PBEsol predicts that S$_\text{Sb}$ in zinc-blende GaSb (F$\bar{4}$3m) (1 out of 16) (remark: doubtful) has a ΔE$_{sub}$ of 0.01 eV.
PBE gives MoCrAl (I4mm) a density of states within about 0.2 eV of the Fermi energy of 0.881 states/eV per atom and an average band velocity magnitude at E$_{F}$ of 2.797 10⁵ m/s.
PET-OMat-S (machine-learned potential) gives IrNiSi$_{2}$ (Pmc2$_{1}$) a volume of 13.3 Å³ per atom.
PET-OMat-S+D3(BJ) (machine-learned potential) predicts that Cl$_\text{Se}$ (next to 3 Mo) in WMo$_{3}$S$_{5}$Se$_{3}$ (Pm) (1 out of 6) has a ΔE$_{sub}$ of 0.03 eV.
r2SCAN gives P$_\text{Te}$ (next to 3 Cd and 1 Hg) in Cd$_{3}$Hg$_{2}$Se$_{2}$Te$_{3}$ (R3m) (doped with 11.1% phosphorus) a theoretical ε(lowest unoccupied) − ε(highest occupied) of 0.000 eV.
MACE-MPA-0 (machine-learned potential) predicts that Co2Cu (C2/m) has a formation energy per atom of 0.12 eV atom⁻¹.
LDA predicts that Br$_\text{S}$ (site 3 of 4) in MoWS$_{2}$Te$_{2}$ (P3m1) (doped with 8.33% bromine) has a theoretical ε(lowest unoccupied) − ε(highest occupied) of 0.000 eV.
HSE06@PBE gives KLiAgI$_{3}$ (Pmm2) a theoretical largest gap near E$_{F}$ of 3.608 eV and a theoretical ε(lowest unoccupied) − ε(highest occupied) of 3.608 eV.
PBE gives neutral Va$_\text{P}$ in MgVPBr (P4/mmm) (32-atom cell, μ$_{i}$ = μ$_{i}$(pure element)) an E$_{f}$ of 1.83 eV.
LDA (VWN) gives Ru$_{3}$Rh (Pm$\bar{3}$m) a theoretical bandgap of 0.00 eV.
LDA gives Sn2Si7Ge (Cm) an orientationally averaged effective hole mass (harmonic average) of 0.163 m0.
SevenNet-0 (machine-learned potential) predicts that the ordered Zr$_{0.5}$Ti$_{0.5}$N (010) surface (Pmmn) (6.6 Å slab) has a γ$_{surf}$ of 1.38 J/m².
PET-OMat-S (machine-learned potential) gives Ti2ZrSe4Te2 (C2/m) (remark: doubtful: it includes the strain energy of another functional's geometry) a formation energy per atom of -1.04 eV atom⁻¹.
rev-vdW-DF2 predicts that a sheet of GeBi2Te4 (R-3m) (1 layer) has a theoretical bandgap of 1.01 eV. As measured, bulk GeBi2Te4 (R-3m) has a band gap of 0.18 eV.
PBEsol gives the GaNbO$_{4}$ (010) surface (Cmmm) (13.4 Å slab) an avg. NN distance r$_{NN}$ of 1.941 Å, a geometric slab thickness excluding atomic radii of 12.73 Å and a shortest interatomic distance d$_{min}$ of 1.905 Å.
HSE06 gives the ordered Sc$_{0.5}$Al$_{0.5}$N (11$\bar{2}$0) surface (R3m) (6.6 Å slab) a theoretical minimum direct band gap of 2.984 eV.